Simulation summary

When Zr4SbN2S in P-6m2 is calculated with r²SCAN, the imaginary dielectric function ε2 (interband only) at 3 eV is 12 and the imaginary dielectric function ε2 (interband only) at 5 eV is 7.1.